DFT results

crystal; space group; case; method; remark; surface energy γ [J/m²]
ZrCu2Ga; Fm-3m; (110) surface, 8.7 Å film; rev-vdW-DF2; doubtful: it includes the strain energy of another functional's geometry; 1.73